compound; symmetry; system; functional; remark; result; measured
Nb3TiSi2Sn2; P3m1; -; SCAN; -; electronic DOS in a window of about ±0.4 eV centered on the Fermi energy 0.491 states/eV per atom; -
CuSn₂Sb₃; Cm; biaxially strained by +1% in the (001) plane; SCAN+rVV10; -; electronic DOS in a window of about ±0.4 eV centered on the Fermi energy 0.230 states/eV per atom; -
NbSn2PtTe7Se; Pm; -; MS1; -; electronic DOS in a window of about ±0.4 eV centered on the Fermi energy 0.514 states/eV per atom; -
Th3P4-type La₃S₄; -; -; GGA-PBEsol; -; "electronic DOS in a window of about ±0.4 eV centered on the Fermi energy 0.658 states/eV per atom; G_VRH 40.05 GPa; VRH-averaged elastic modulus E 103.8 GPa; C11 142.4 GPa; C12 56.26 GPa; C44 38.17 GPa"; -
Cu3AuAg2Zn8; Pm; -; r2SCAN meta-GGA; doubtful: the cell's symmetry or starting geometry may have kept it from a lower structure; electronic DOS in a window of about ±0.4 eV centered on the Fermi energy 0.232 states/eV per atom; -
UPd₂Si₂; I4/mmm; biaxially strained by +2.4% in the (001) plane; LDA (VWN); -; "electronic DOS in a window of about ±0.4 eV centered on the Fermi energy 1.614 states/eV per atom; largest local magnetic moment (spin contribution) 1.853 μB"; unstrained UPd2Si2 (ThCr2Si2 type, I4/mmm): ordered moment 2 μB (for U)
Sr2CaMgCu4Sb4; C2/m; -; MS-B86bl; -; electronic DOS in a window of about ±0.4 eV centered on the Fermi energy 0.115 states/eV per atom; -
CdCu₇O₈; P3m1; -; r2SCAN meta-GGA; -; electronic DOS in a window of about ±0.4 eV centered on the Fermi energy 1.035 states/eV per atom; -
Pd₉NiAg₂; P4/mmm; lattice parameters set to Pd₉NiIn₂ values; GGA-PBEsol; -; "electronic DOS in a window of about ±0.4 eV centered on the Fermi energy 1.297 states/eV per atom; spin polarisation of the electronic states near the Fermi level -21.44 %; largest local magnetic moment (spin contribution) 0.841 μB"; -
Ge₃Sn₈C; P3m1; biaxially strained by -1.5% in the (0001) plane; HSE06 hybrid DFT; -; electronic DOS in a window of about ±0.4 eV centered on the Fermi energy 0.099 states/eV per atom; -
Au₂Sn₃Pb; Pn3̄m; -; LAK; doubtful: the k-mesh, or the interpolation on it, may be too coarse; electronic DOS in a window of about ±0.4 eV centered on the Fermi energy 0.519 states/eV per atom; -
Au₂CuAlTe₄; Aem2; P = 1 GPa; LAK; -; electronic DOS in a window of about ±0.4 eV centered on the Fermi energy 0.504 states/eV per atom; -
WMo₂VSe₈; P3m1; -; DFT-LDA; doubtful: the smearing may have much effect on the result; "electronic DOS in a window of about ±0.4 eV centered on the Fermi energy 0.234 states/eV per atom; spin polarisation of the electronic states near the Fermi level -3.59 %; largest local magnetic moment (spin contribution) 0.515 μB"; -
Ti5C6; Cmmm; -; r2SCAN meta-GGA; -; electronic DOS in a window of about ±0.4 eV centered on the Fermi energy 0.341 states/eV per atom; -
AlBNSb; P3m1; -; DFT-LDA; -; electronic DOS in a window of about ±0.4 eV centered on the Fermi energy 0.160 states/eV per atom; -
PtCoNi₂Si₈; R3̄m; P = 6 GPa; optB86b-vdW; -; electronic DOS in a window of about ±0.4 eV centered on the Fermi energy 0.215 states/eV per atom; -
ScPd₂Ni; P4/mmm; FM; DFT-LDA; -; "electronic DOS in a window of about ±0.4 eV centered on the Fermi energy 0.968 states/eV per atom; largest local magnetic moment (spin contribution) 0.001 μB"; -
WMo2TaSe8; P3m1; -; vdW-DF2; -; electronic DOS in a window of about ±0.4 eV centered on the Fermi energy 0.249 states/eV per atom; -
W₆Fe₇; R3̄m; -; HSE06 hybrid DFT; -; "electronic DOS in a window of about ±0.4 eV centered on the Fermi energy 0.499 states/eV per atom; spin polarisation of the electronic states near the Fermi level 0.92 %; largest local magnetic moment (spin contribution) 3.003 μB"; -
Hf₅Ga₃; P6₃/mcm; biaxially strained by +1.6% in the (0001) plane; WC; -; electronic DOS in a window of about ±0.4 eV centered on the Fermi energy 0.819 states/eV per atom; -
CrAu₅; C2/m; -; r2SCAN meta-GGA; -; "electronic DOS in a window of about ±0.4 eV centered on the Fermi energy 0.342 states/eV per atom; largest local magnetic moment (spin contribution) 3.894 μB"; -
LaZnSb; P6₃/mmc; -; mBEEF; -; electronic DOS in a window of about ±0.4 eV centered on the Fermi energy 0.509 states/eV per atom; -
FeNi4PdSb; P4/mmm; -; r2SCAN meta-GGA; -; "electronic DOS in a window of about ±0.4 eV centered on the Fermi energy 0.507 states/eV per atom; largest local magnetic moment (spin contribution) 3.351 μB"; -
V₈Ga₄BC₃; R3m; (0001) in-plane biaxial strain of +1.6%, no out-of-plane cell relaxation; v2-sregTM; -; electronic DOS in a window of about ±0.4 eV centered on the Fermi energy 0.562 states/eV per atom; -